| compound | symmetry | functional | energy of formation [eV per atom] |
|---|---|---|---|
| BaMg5O6 | C2/m, monoclinic | r2SCAN | -2.65 |